[LDA on r2SCAN+rVV10 geometries] polar o-phase (Pca21) ZrO2 (111) film with 5 layers of metal ions and vacuum on both sides, polar axis along c, clean surfaces (remark: not checked against measurements; includes the effect of the field from its faces' net charge): slab energy in excess of the bulk crystal divided by the total area of both surfaces = 1.534 J/m2, energy with respect to the bulk monoclinic (P21/c) phase = 478.2 meV per cation
[r2SCAN+rVV10] polar o-phase (Pca21) Hf0.5Zr0.5O2 (001) film with 6 layers of metal ions and vacuum on both sides, polar axis c, Hf and Zr in alternate planes, with 1 × (O added as a peroxide) on each face per 26 Å² cell, faces named by its polarization as cut (remark: not checked against measurements; the film left that phase as it relaxed, and what it became depends on the search): surface excess energy per unit area relative to the parent crystal and gaseous O2 at 0 K, averaged over both sides = 1.795 J/m2, relative energy (references: bulk monoclinic P21/c and free O2, 0 K) = 533.0 meV per cation, vacuum level offset ΔE_vac (positive polar face minus negative polar face) = 0.00 eV
[PBEsol on r2SCAN+rVV10 geometries] a free-standing (011) film of 5 cation layers cut from polar orthorhombic (Pmn21) HfO2, indexed on a 3.4 × 5.1 × 3.8 Å cell, bare, faces named by its polarization as cut (remark: not checked against measurements; the film left that phase as it relaxed, and what it became depends on the search): slab energy in excess of the bulk crystal divided by the total area of both surfaces = 0.870 J/m2, energy with respect to the bulk monoclinic (P21/c) phase = 350.9 meV per cation, vacuum level offset ΔE_vac (positive polar face minus negative polar face) = 0.00 eV
[LDA on r2SCAN+rVV10 geometries] free-standing (10-11) film of 2 cation layers cut from hexagonal (P-3m1) La2O3, pristine surface, indexed using lattice parameters 3.9, 3.9 and 6.1 Å (remark: not checked against measurements; the film left that phase as it relaxed, and what it became depends on the search): slab energy in excess of the bulk crystal divided by the total area of both surfaces = 0.822 J/m2, energy relative to the bulk hexagonal (P-3m1) phase = 701.5 meV per cation, abs. face-to-face vacuum-level offset = 0.00 eV